{"formula": "non-crystalline In–Ga–Zn oxide with [In]:[Ga]:[Zn] = 1:1:4", "case": "O atom (neighbours Ga at 1.86 Å (which has 4 O), Ga at 1.87 Å (4 O), Zn at 1.89 Å (4 O)), quenched sample no. 3, free of defects, convolved with a 1 eV broadening function, energies calibrated on the observed peak of ZnO", "xc": "r2SCAN with a full core hole", "remark": "such values missed their lab check; a learned potential made the glass", "O K-edge onset energy (σ = 0.25 Mb) [eV]": 532.92, "absorption-weighted mean photon energy ⟨E⟩ at the O K edge from 528 to 548 eV [eV]": 538.76, "O K-edge XAS peak position (1st of 2 peaks) [eV]": 535.5, "O K-edge photoabsorption peak location (no. 2 of 2) [eV]": 546.1}
{"formula": "gaseous ZrOCl2", "case": "name: dichlorooxozirconium", "xc": "ωB97M-V without VV10//ωB97X-D3(BJ)", "net dipole moment [D]": 2.06}
{"formula": "clean Si0.5Ge0.5(001)-2×1", "case": "band of the rock of SiH3 bonded to Si (mixed with the motion of the slab's own bonds; 2 modes per cell) at the reacting site after the step SiH4(g) → SiH3* + H* (at the two atoms of one dimer (bare Si and bare Si)), simulation cell of 2.5 nm²", "xc": "DFT-PBEsol", "remark": "the product may have lower forms", "harmonic freq. (intensity-weighted avg.) [cm-1]": 486}
{"formula": "gaseous NiCl2(thf)", "case": "thf: tetrahydrofuran", "xc": "PBE0-D3(BJ)", "R(Ni-Cl), central atom-ligand [Å]": 2.122, "R(Ni-O), central atom-ligand [Å]": 1.989, "IAO charge on the central Ni [e]": 1.19, "Q_Bader of the central Ni [e]": 1.15}
{"formula": "InGaZnO₄ (amorphous, low density, 5.53 g/cm³)", "case": "Zn atom (bonded to 4 O; 2.66 Å from the defect) at an O vacancy (charge +2; the missing O was bonded to 1 In and 3 Zn; nearest metals Zn at 2.1 Å, In at 2.2 Å, Zn at 2.7 Å, Zn at 2.8 Å and Ga at 3.3 Å)", "xc": "HSE06 on r2SCAN geometries", "remark": "such values missed their lab check; a learned potential made the glass", "C_Q (e²qQ/h) of ⁶⁷Zn [MHz]": 32.4}
{"formula": "reaction Ti(N(CH3)2)2(Cp)* → Ti(N(CH3)2)(Cp)* + N(CH3)2* on N/Ti-terminated TiN(100)", "xc": "RPBE//rev-vdW-DF2", "remark": "this method puts whole depositions too far uphill", "Δ_rE for separately adsorbed species [eV]": 0.03}
{"formula": "Si(100)-(2×1), with one H on each dimer atom, after replacing 3.4 H per nm² by F", "case": "removal of one surface atom as SiF(g), 1.18 nm² cell", "xc": "rev-vdW-DF2//r2SCAN+rVV10", "remark": "not checked against measurements; an upper bound", "energy of removal at the most favourable site found, using surface ligands where any are needed [eV]": 5.76}
{"formula": "bare Rh(111)", "case": "F atom (in F3S; bonded to S; one of 3 alike) of reacted SF6 (split into F3S (on Rh) and 3 × F (on Rh)), coverage 1.01 per nm²", "xc": "r2SCAN ΔSCF on r2SCAN+rVV10 geometries", "remark": "not checked against measurements; other products may be lower", "F 1s binding energy shift relative to F bonded to S in gas-phase SF₆ (work function of the adsorbate-free surface added) [eV]": -3.77, "initial-state F 1s chemical shift referenced to S-bonded F in the free SF₆ molecule, after adding the surface's pre-adsorption work function [eV]": -0.41, "core-hole screening part of the F 1s CLS relative to F bonded to S in an isolated SF₆ molecule, with the pre-adsorption surface work function added to the binding energy [eV]": -3.36}
{"formula": "gas-phase dissociative ionization e⁻ + ZnMe2(PMe3) → ZnMe(PMe3) + CH3⁺ + 2 e⁻", "xc": "r2SCAN-D4//ωB97X-D3(BJ)", "remark": "not checked against measurements", "thermodynamic threshold energy at 0 K [eV]": 13.04}
{"formula": "amorphous ternary oxide containing indium and gallium in a mole ratio of 1 to 5", "case": "H atom (neighbours Ga at 2.13 Å (which has 4 O), Ga at 2.17 Å (4 O); nearest O at 1.93 and 2.25 Å) with the most spin in its sphere at interstitial H (charge 0; as H on metal; nearest metals Ga at 2.1 Å, Ga at 2.2 Å, Ga at 2.9 Å, Ga at 2.9 Å and In at 3.1 Å)", "xc": "HSE06 on r2SCAN geometries", "remark": "a learned potential made the glass; the structure isn't a minimum in HSE06; this form is never the stable one in HSE06", "isotropic ¹H HFCC [MHz]": 1111, "smallest-magnitude principal value of the ¹H hyperfine tensor [MHz]": 1104, "¹H hyperfine interaction along the principal axis of second-strongest coupling [MHz]": 1111, "largest-magnitude principal value of the ¹H hyperfine tensor [MHz]": 1119}
{"formula": "non-crystalline In–Ga–Zn oxide with [In]:[Ga]:[Zn] = 3:1:2", "case": "Zn atom (bonded to 5 O at 2.01 to 2.31 Å), undefected host, quenched structure no. 2", "xc": "LAK on r2SCAN geometries", "remark": "such values missed their lab check; a learned potential made the glass", "C_Q (e²qQ/h) of ⁶⁷Zn [MHz]": 22.7}
{"formula": "layer of (001)-oriented m-HfO₂ with an amorphous SiO₂ underlayer", "case": "Si atom (bonded to 2 O at 1.62 to 1.76 Å with an angle of 102°; 3.4 Å from the defect's centre; 2.4 Å into the amorphous SiO2 from the interface) at interstitial Hf (charge 0; 1.1 Å into the amorphous SiO2 from the interface) in a stack", "xc": "HSE06 ΔSCF", "remark": "atoms' shifts narrowly missed their lab check; one small model of the interface; includes a wider rearrangement of the stack; atoms move off their sites; the frozen core made Si's shifts 12% too large in test molecules", "Si 2p chemical shift relative to the same atom in the absence of the defect [eV]": -1.30}
{"formula": "cubic CoSi (cobalt monosilicide)", "sg": "P2₁3, No. 198", "case": "self-supporting film (orientation (100), thickness 1.31 nm), thickness: 24 atomic layers, termination on both faces: Co/Si cut 0.87 Å above the next Co/Si layer, temperature: 300 K, current direction: less conductive in-plane <100>", "xc": "DFT-r2SCAN", "remark": "not checked against measurements; magnetic here, unlike the bulk, perhaps spuriously; functionals differ widely on its moments", "Sharvin conductance per unit width [G₀/nm]": 2.74, "area-specific ballistic conductance G_bal/A [×10¹⁵ S/m²]": 0.161, "conductance per unit cross section relative to bulk in the ballistic limit": 2.46, "conductivity relative to bulk at the same constant relaxation time": 2.14, "relative contribution of the higher-conductance spin channel to the ballistic conductance [%]": 50}
{"formula": "tetragonal (P42/nmc) HfO2 with Ce on 6.25% of the cation sites", "case": "clamped to the polar phase's (111) plane at -1% biaxial strain, in its own lowest orientation, one quasi-random Hf30Ce2O64 cell", "xc": "HSE06 on r2SCAN+rVV10 geometries", "remark": "not checked against measurements; the tetragonal cell is distorted, and is tetragonal only on average", "calculated VBM–CBM gap (counting any defect levels) [eV]": 4.22}
{"formula": "aqueous [CaF(OH)(H2O)5]", "case": "capped trigonal prismatic, singlet", "xc": "ωB97M-V/SMD//B3LYP-D4 with 12 explicit outer waters", "total outer-water charge (IAO) [e]": -0.12}
{"formula": "gas-phase dissociation CH3C≡CH → C2H + CH3", "case": "parent molecule: propyne", "xc": "B2GP-PLYP-D3(BJ)//ωB97X-D3(BJ)", "remark": "not checked against measurements", "dissociation energy at 0 K [eV]": 5.48}
{"formula": "electron-attachment-induced PH₃ loss from gas-phase AlH₂(PH₃) giving AlH₂⁻", "xc": "PBE0-D3(BJ)//ωB97X-D3(BJ)", "remark": "not checked against measurements", "thermodynamic threshold energy at 0 K [eV]": -0.31}
{"formula": "gas-phase reaction [Al(NH2)3]2 → 2 Al(NH2)3", "xc": "CCSD(T)//PBE0-D3(BJ)", "remark": "not checked against measurements; a structure keeps a stray imaginary mode", "enthalpy change of dissociation at 298 K [kJ mol⁻¹]": 213.1}
{"formula": "interstitial C at the Σ5 (210)[001] STGB in CaF2-type NiSi₂", "case": "most stable interstitial site, solute coverage of 1 atom per 1.30 nm²", "xc": "DFT-r2SCAN", "remark": "not checked against measurements", "segregation energy referenced to an interstitial site in bulk NiSi₂ (negative values favor segregation) [eV]": -2.89}
{"formula": "reaction Al(N(CH3)2)Cl2* → Al(N(CH3)2)Cl* + Cl* on Al-terminated θ-CuAl2(001)", "xc": "RPBE//rev-vdW-DF2", "activation energy (E_a) relative to the adsorbed reactant state [eV]": 0.23, "apparent activation barrier, referenced to the gas-phase reactant [eV]": -0.95}
{"formula": "GaN (wurtzite), Sc content 20.8% of cation sites", "case": "σ = 0, single SQS configuration, Ga₃₈Sc₁₀N₄₈", "xc": "r2SCAN+rVV10", "average Bader charge per Ga atom [e]": 1.65, "average Bader charge per Sc atom [e]": 1.90, "average Bader charge per N atom [e]": -1.70}
{"formula": "the gas-phase dissociative electron attachment e⁻ + In(MeCp)Me2 → InMe2 + MeCp⁻", "xc": "ωB97M-V//ωB97X-D3(BJ)", "remark": "not checked against measurements", "thermodynamic threshold energy at 0 K [eV]": 0.90}
{"formula": "a-HfO₂ on a-In₃GaZn₂O₈", "case": "O atom (bonded to 2 Zn at 1.90 to 2.15 Å, 1 Ga at 2.04 Å and 1 In at 2.07 Å; 6.4 Å into the amorphous In3GaZn2O8 from the interface) in a stack", "xc": "HSE06 ΔSCF", "remark": "atoms' shifts narrowly missed their lab check; one small model of the interface", "O 1s binding energy shift relative to the average inside the amorphous In₃GaZn₂O₈ [eV]": -0.41}
{"formula": "alpha-quartz SiO2", "sg": "P3221", "case": "C on Si's site next to F on O's site, charge 0, spin 1/2, about C1 symmetry, nucleus: O with 2 Si at 1.61 Å, 3.76 Å from the atom with the most spin", "xc": "r2SCAN on HSE06 geometries", "¹⁷O nuclear quadrupole coupling e²Qq/h [MHz]": -5.30, "local spin population from Voronoi analysis [electrons]": 0.004}
{"formula": "LuPd2Ge", "sg": "Pnma", "case": "r2SCAN structure, axes c < b < a", "xc": "r2SCAN+SOC", "Sharvin conductance per unit area through the (111) plane [×10¹⁵ S/m²]": 0.221}
{"formula": "gas-phase dissociative electron attachment e⁻ + AlHEt2 → AlEt2 + H⁻", "xc": "CCSD(T)//ωB97X-D3(BJ)", "remark": "not checked against measurements", "thermodynamic threshold energy at 0 K [eV]": 2.89}
{"formula": "aqueous conversion of [Ge(C3H3O4)(OH)3] (tetrahedral, singlet, ligand bound by 1 carboxyl O, protonated at carboxyl O) to [Ge(C3H2O4)(OH)2(H2O)] (trigonal bipyramidal, singlet, ligand bound by 2 carboxyl O)", "case": "balanced by liquid water; ligand, in any protonation state: malonate", "xc": "ωB97M-V/SMD//B3LYP-D4 with no outer waters", "remark": "not checked against measurements", "standard-state Gibbs free energy change (25 °C) [kJ mol⁻¹]": 13.1}
{"formula": "dissociative electron capture by Ir(SiH₃)(CO)₂ in the gas phase giving Ir(CO)₂ + SiH₃⁻", "xc": "CCSD(T)//ωB97X-D3(BJ)", "remark": "not checked against measurements; includes a large, rough spin-orbit shift", "thermodynamic threshold energy at 0 K [eV]": 1.54}
{"formula": "gas-phase dissociative ionization e⁻ + AlH3(NEtMe2) → AlH2(NEtMe2) + H⁺ + 2 e⁻", "xc": "ωB97M-V//ωB97X-D3(BJ)", "remark": "not checked against measurements", "thermodynamic threshold energy at 0 K [eV]": 17.31}
{"formula": "cubic yttrium oxide", "case": "Hᵢ, charge 0, spin 1/2, about C3 symmetry, nucleus: Y with 6 O at 2.25 to 2.32 Å, 4.14 Å from the atom with the most spin, mean of 3 alike", "xc": "DFT-HSE06", "remark": "this charge is never the stable one", "local spin population from Voronoi analysis [electrons]": 0.000}
{"formula": "interstitial N at the coincidence interface of Pnma NiSi(010) with Ta-terminated WC-type TaN(0001)", "case": "most stable site, one solute atom per 1.42 nm², matched at 5:19 surface cells, rotated by 7.4°, TaN strained by 3.5% and -3%", "xc": "DFT-r2SCAN", "remark": "an idealized interface, with no sites tried inside the TaN", "closest N-Si separation at the solute atom [Å]": 1.81, "closest N-Ni separation at the solute atom [Å]": 1.93, "closest N-Ta separation at the solute atom [Å]": 2.07, "Bader charge on the N solute atom [e]": -1.86, "nitrogen solute atomic volume from Voronoi analysis [Å^3]": 9.3}
{"formula": "the gas-phase dissociative ionization e⁻ + SnHCl → SnH + Cl⁺ + 2 e⁻", "xc": "ωB97M-V//ωB97X-D3(BJ)", "remark": "not checked against measurements", "thermodynamic threshold energy at 0 K [eV]": 16.83}